DFT results

1. B diffusion along the Σ11 (332)[1-10] symmetric tilt grain boundary in bcc Mo: PBEsol (remark: the same calculation in r2SCAN missed its lab check) migration barrier of the interstitial B (along [1-10]) 2.21 eV, migration barrier of the interstitial B (along [11-3]) 0.88 eV